Simulation summary

Formula & Space group & Case & Functional & Remark & Result \\
\hline
SeS & P2$_{1}$2$_{1}$2$_{1}$, no. 19 & substitutional Br impurity at the S site (BrS) (site 2 of 2), 1/16 substitution & rVV10 & - & total spin moment per cell 1 μB; maximum local spin moment 0.287 μB \\
Li2MnBr5 & Cm & Ge substituting for Mn, 1 in 4 & DFT-r2SCAN & doubtful: the moment doesn't fit the electron count, so bands are partly filled on this k-mesh & total spin moment per cell 4.333 μB; maximum local spin moment 4.138 μB \\
CaTlI$_{3}$ (calcium thallium iodide) & - & substitutional Pb impurity at the Tl site (PbTl) in a sheet, 1/6 substitution & DFT-r2SCAN & - & total spin moment per cell 1 μB; maximum local spin moment 0.457 μB \\
Ta6NbVC4 & P3m1 & Cr substituting for V, 1 in 4 & DFT-r2SCAN & doubtful: the moment doesn't fit the electron count, so bands are partly filled on this k-mesh & total spin moment per cell 1.287 μB; maximum local spin moment 1.828 μB \\
Li$_{2}$HfCl$_{6}$ (lithium hafnium chloride) & - & substitutional S impurity at the Cl site (SCl) in a sheet, 1/24 substitution & DFT-PBEsol & - & total spin moment per cell 1 μB; maximum local spin moment 0.599 μB \\
H$_{4}$Mn$_{2}$P$_{2}$SO$_{9}$ & P1, no. 1 & intermediate defect pair & vdW-DF-cx & not the ground state & total spin moment per cell 16 μB; maximum local spin moment 3.591 μB \\
ScAlNb$_{2}$O$_{8}$ (scandium aluminum niobium oxide) & Cm, no. 8 & neutral Nb interstitial (Nb$_{\mathrm{i}}$), 36 atoms per supercell & optB88-vdW & - & total spin moment per cell 1.002 μB; maximum local spin moment 0.391 μB \\
B-Nb2O5 & C2/c & Ni substituting for Nb, 1 in 8 & r²SCAN+rVV10 & - & total spin moment per cell 1 μB; maximum local spin moment 0.802 μB \\
RbLi₂YCl₆ & R3̄, #148 & neutral yttrium vacancy, supercell size: 40 atoms & DFT-r2SCAN & - & total spin moment per cell 3 μB; maximum local spin moment 0.418 μB \\
TaIrCoAl & R3m & neutral Ir vacancy, 32-atom cell & DFT-PBEsol & doubtful: the moment doesn't fit the electron count, so bands are partly filled on this k-mesh & total spin moment per cell 0.602 μB; maximum local spin moment 1.236 μB \\
FrAg$_{3}$S$_{2}$ (francium silver sulfide) & P$\bar{3}$m1, no. 164 & substitutional Cl impurity at the S site (ClS), 1/12 substitution & DFT-PBEsol & - & total spin moment per cell 1 μB; maximum local spin moment 0.167 μB \\
InGa3Sb4 & Pm & neutral Sb vacancy (site 1 of 4), 32-atom cell & DFT-r2SCAN & doubtful: the moment doesn't fit the electron count, so bands are partly filled on this k-mesh & total spin moment per cell 0.750 μB; maximum local spin moment 0.150 μB \\
CdZn$_{5}$O$_{6}$ (cadmium zinc oxide) & C222, no. 21 & neutral Zn vacancy (VZn) (site 2 of 3), 24 atoms per supercell & DFT-PBEsol & doubtful: the moment doesn't fit the electron count, so bands are partly filled on this k-mesh & total spin moment per cell 1.685 μB; maximum local spin moment 0.287 μB \\
CuInAl4O8 & F-43m & neutral Cu-on-In antisite, 56-atom cell & DFT-r2SCAN & - & total spin moment per cell 2 μB; maximum local spin moment 0.370 μB \\
RbAgI2 & I-4m2 & Te substituting for I, 1 in 18 & DFT-PBEsol & - & total spin moment per cell 1 μB; maximum local spin moment 0.362 μB \\
CsCrTe2 & R3m & neutral Cr vacancy, 28-atom cell & MVS & - & total spin moment per cell 15 μB; maximum local spin moment 3.488 μB \\
CsYZnTe3 & Cmcm & Ni substituting for Zn, 1 in 6 & DFT (LDA) & - & total spin moment per cell 1.992 μB; maximum local spin moment 1.033 μB \\
RaCd$_{2}$P$_{2}$ (radium cadmium phosphide) & I4/mmm, no. 139 & neutral P vacancy (VP), 25 atoms per supercell & MS-PBEl & doubtful: the moment doesn't fit the electron count, so bands are partly filled on this k-mesh & total spin moment per cell 0.852 μB; maximum local spin moment 0.029 μB \\
Cd6S4SeTe & R3 & neutral Cd vacancy (next to 4 S), 24-atom cell & DFT-PBEsol & doubtful & total spin moment per cell 0.257 μB; maximum local spin moment 0.034 μB \\
stannite ZnCu$_{2}$GeS$_{4}$ & I$\bar{4}$2m, no. 121 & substitutional vanadium impurity at the Ge site, 1/4 substitution & DFT-r2SCAN & - & total spin moment per cell 1 μB; maximum local spin moment 1.234 μB \\
Bi$_{3}$GaO$_{6}$ (bismuth gallium oxide) & P2$_{1}$/c, no. 14 & substitutional N impurity at the O site (NO) (site 2 of 3), 1/24 substitution & DFT-PBEsol & - & total spin moment per cell 1 μB; maximum local spin moment 0.403 μB \\
KScTl$_{2}$I$_{6}$ (potassium scandium thallium iodide) & R3, no. 146 & substitutional Te impurity at the I site (TeI) (site 1 of 2), 1/18 substitution & r²SCAN+rVV10 & - & total spin moment per cell 1 μB; maximum local spin moment 0.419 μB \\
CdGa2Se2Te2 & P1 & Pb substituting for Ga (site 1 of 2), 10% Pb & DFT-r2SCAN & - & total spin moment per cell 1 μB; maximum local spin moment 0.144 μB \\
Sr2SiO4 & Fddd & Ga substituting for Si, 1 in 6 & DFT-PBEsol & - & total spin moment per cell 0.969 μB; maximum local spin moment 0.099 μB \\
akimotoite (MgSiO$_{3}$) & R$\bar{3}$, no. 148 & substitutional W impurity at the Mg site (WMg), 1/14 substitution & r²SCAN+rVV10 & - & total spin moment per cell 2 μB; maximum local spin moment 1.090 μB \\
Ca2SnO4 & Imma & Ga substituting for Sn, 1 in 4 & DFT-r2SCAN & doubtful: the moment doesn't fit the electron count, so bands are partly filled on this k-mesh & total spin moment per cell 0.899 μB; maximum local spin moment 0.155 μB \\
HfZrPtS$_{6}$ (hafnium zirconium platinum sulfide) & P3m1, no. 156 & substitutional As impurity at the S site (AsS) (site 5 of 6), 1/24 substitution & DFT-PBEsol & - & total spin moment per cell 0.924 μB; maximum local spin moment 0.275 μB \\
MgMn$_{5}$O$_{8}$ (magnesium manganese oxide) & I$\bar{4}$m2, no. 119 & substitutional Re impurity at the Mn site (ReMn) (site 1 of 2), 1/10 substitution & DFT-PBEsol & not the ground state; doubtful: the moment doesn't fit the electron count, so bands are partly filled on this k-mesh & total spin moment per cell 37.42 μB; maximum local spin moment 4.326 μB \\
Rb$_{2}$MnSe$_{2}$ (rubidium manganese selenide) & Ibam, no. 72 & neutral Rb vacancy (VRb), 30 atoms per supercell & SOGGA & not the ground state & total spin moment per cell 29 μB; maximum local spin moment 4.205 μB \\
MnZn2O3 & Cc & F substituting for O (site 1 of 3), 1 in 18 & DFT-HSE06 & doubtful & total spin moment per cell 0.250 μB; maximum local spin moment 4.485 μB \\
Rb$_{2}$GeClBr$_{3}$ & Immm, no. 71 & neutral Cl vacancy (VCl), 35 atoms per supercell & DFT-r2SCAN & - & total spin moment per cell 1 μB; maximum local spin moment 0.128 μB \\
Rb$_{3}$NaW$_{2}$O$_{8}$ (rubidium sodium tungsten oxide) & P$\bar{3}$m1, no. 164 & substitutional Cl impurity at the O site (ClO) (2-fold site), 1/24 substitution & DFT-r2SCAN & - & total spin moment per cell 1 μB \\